Calculated properties

## Au8Zn2Sn [No. 12]
r2SCAN results
mean Au Bader volume: 19.2 Å3
mean Zn Bader volume: 11.0 Å3
mean Sn Bader volume: 17.6 Å3

## Mn3Ga2Al2 [No. 12]
r2SCAN results
E_form: -0.2 eV atom⁻¹

## Y4Ni3Ga [No. 25]
r2SCAN results
PDOS(EF) of yttrium 4d orbitals per eV per atom of Y: 0.69
PDOS(EF) of nickel 3d orbitals per eV per atom of Ni: 0.29
PDOS(EF) of gallium 4s orbitals per eV per atom of Ga: 0.021
PDOS(EF) of gallium 4p orbitals per eV per atom of Ga: 0.53

## Ba2SrAu2 [No. 127]
r2SCAN results
density of states at the Fermi energy: 0.71 per eV per atom

## Nb12NiGa3 [No. 47]
r2SCAN results
E_form: -0.2 eV atom⁻¹

## LaSc2Au4Zn [No. 166]
r2SCAN results
E_form: -0.7 eV atom⁻¹

## Mg30FeSnO32 [No. 123]
r²SCAN+U shifted to the HSE06 gap results
photon energy at which the direct absorption coefficient reaches 1 μm⁻¹: 3.01 eV
computed absorption edge offset above Eg: 0.12 eV
photon energy at which the direct absorption coefficient reaches 10 μm⁻¹: 3.46 eV
589 nm absorption coefficient due to k-conserving transitions: 0.00 per μm
ideal solar cell efficiency for a 0.5 μm thick absorber with direct absorption only: 3.9 %

## Mg3CoPt12 [No. 123]
r2SCAN results
N(EF) with SOC: 0.85 per eV per atom
cohesive energy Ec including the spin-orbit interaction: 4.95 eV atom⁻¹